When the Na-Ir compound NaIr2 (space group Fd-3m) is calculated with optB88-vdW, the V/N is 17.3 Å³/atom.

We ran HSE06 hybrid DFT on the Sr-Ag-Al-Sn compound Sr6Ag3Al2Sn (space group C2) (remark: doubtful: it relaxed to a cell whose proportions differ from the given one's by over 8%) and found that its mean density of states in a window of roughly ±0.4 eV centred on EF is 0.556 states/eV per atom, its shear modulus (VRH average) is 12.55 GPa, its E_VRH is 32.48 GPa, its max. Γ phonon freq. (computed cell) is 215.8 cm⁻¹, its Voigt-Reuss-Hill Poisson ratio ν_VRH is 0.294 and its vL (polycrystal) is 3.197 km/s.

When Al2GaCuIr2Ti3 (space group Amm2) is calculated with HSE06 hybrid DFT, the mean density of states in a window of roughly ±0.2 eV centred on EF is 0.255 states/eV per atom.

When GaIn4As3Sb2 (space group R3m) is calculated with N12, the frequency of the lowest Γ-point optical mode (negative values denote imaginary frequencies) is 25.71 cm⁻¹.

When B2 AlPd (applied [110]–[001] shear of +1.12%) is calculated with r2SCAN meta-GGA, the mean density of states in a window of roughly ±0.2 eV centred on EF is 0.299 states/eV per atom, the Fermi-surface average of vF is 11.01 10⁵ m/s, the E_strain is 0.531 meV atom⁻¹ and the σ_shear is 1.083 GPa.

When Sn3Si2Ge (space group Imm2) (-1.5% biaxial strain parallel to (001), zero out-of-plane strain) is calculated with PBE0-1/3 (remark: doubtful: the step to a band edge, which was taken from another method's bands, may not hold here), the calculated bandgap is 1.86 eV.

When the Mo-In compound MoIn (space group P21/m) is calculated with r2SCAN meta-GGA, the mean density of states in a window of roughly ±0.2 eV centred on EF is 0.601 states/eV per atom, the Fermi-surface average of vF is 4.812 10⁵ m/s, the polarization-averaged intraband plasma energy is 4.861 eV and the bulk resistivity × MFP, directional mean is 11.40 10⁻¹⁶ Ω m².

We ran vdW-DF3-opt1 on the Hf-Cr-Mn compound Hf2Cr3Mn (space group R-3m) and found that its mean density of states in a window of roughly ±0.2 eV centred on EF is 0.699 states/eV per atom.